Calculated properties

HSEsol run on Mo2NbSe6 (Cm), sheet, 2 layers finished: computed energy gap = 0.00 eV
AM05 run on BaSr3Mg2S4Br4 (Amm2) (remark: doubtful) finished: harmonic mean of the directional hole effective masses = 0.747 m_0
HSEsol run on Au2Sc3Mg (Pmc2_1), lead-for-magnesium substitution (Pb_Mg), 1 in 4 finished: mean density of states in a window of roughly ±0.4 eV centred on EF = 0.437 states/eV per atom
r2SCAN meta-GGA run on Cu2AgSbSe4 (I-42m), silicon-for-antimony substitution (Si_Sb), 1 in 4 finished: mean density of states in a window of roughly ±0.4 eV centred on EF = 0.363 states/eV per atom
vdW-DF3-opt2 run on FeTiSi (Pnma), (010) surface, 5.8 Å film finished: work function Φ = 4.82 eV
r2SCAN meta-GGA run on GaNaK2I4 (P2/m), selenium-for-iodine substitution (Se_I) (next to 2 Ga, 3 K and 1 Na), 6.25% Se finished: total spin magnetic moment of the cell = 1 μB
GGA-PBEsol run on Ga3In2P2Sb3 (Cm), neutral phosphorus monovacancy (V_P) (next to 3 Ga and 1 In), 30-atom cell, from the pure elements (remark: doubtful) finished: defect formation energy = 1.93 eV
r2SCAN meta-GGA run on ZrHf3O (P1) finished: mean density of states in a window of roughly ±0.4 eV centred on EF = 0.562 states/eV per atom
PBEsol+DMFT run on V5S4 (I4/m) finished: largest persistent d-electron local moment in the paramagnet = 0.243 μB, max. instantaneous d moment = 1.856 μB
r2SCAN meta-GGA run on Al2Ir3Ta (P4/mmm) finished: mean density of states in a window of roughly ±0.4 eV centred on EF = 0.286 states/eV per atom
HSE06 hybrid DFT run on A15 V3Sn (Pm-3n), Mo substituting for Sn, 1 in 8 finished: mean density of states in a window of roughly ±0.4 eV centred on EF = 0.799 states/eV per atom
optB88-vdW run on HfLa4As5 (I4), (100) surface, 4.7 Å film (remark: doubtful: it includes the strain energy of another functional's geometry) finished: E_surf = 1.22 J/m^2